First-principles data

Within HSE06 hybrid DFT, Co₂TaTe₂ in Pnma, No. 62 is found to have a calculated band gap of 0.00 eV.